DFT results

According to r2SCAN, a Si dangling bond (backed by three Si, a centre of the Pb family) near the interface of SiO2 on Si(001) under 1.5% biaxial compression (0.9 Å into the Si from interface 1, Fermi level at the VBM of Si, against H2 molecules) (remark: one site in one model; not checked against measurements) has a ΔEf (q = 0) from the H-terminated site of 1.09 eV and a ΔEf (q = -1) from the H-terminated site of 1.55 eV.